Computed values

## slab model of the monoclinic HfO2 (-111) surface (P21/c, free-standing, 6 cation layers), bare, doped with 1 Zr for Hf per 44 Å² cell, dopants in the middle layers
r²SCAN+rVV10 results
remark: not checked against measurements
solution energy (taking up monoclinic ZrO2 and giving off monoclinic HfO2): 0.007 eV per Zr
absolute value of the change in the vacuum potential jump on dopant incorporation: 0.03 eV